Computed values

Q: What does RPA on RPBE's orbitals, for r²SCAN+rVV10's lowest face give for BaCN2 [R-3m]?
A: The E_surf (RPA) is 0.39 J/m².